Calculated properties

Compound	Symmetry	Functional	Mean net atomic charge of Mg from Bader analysis [e]	Mean net atomic charge of Cr from Bader analysis [e]	Mean net atomic charge of Si from Bader analysis [e]	Mean net atomic charge of O from Bader analysis [e]
CrMgSi2O6	Pbca, orthorhombic	r²SCAN+U	1.77	1.50	3.33	-1.65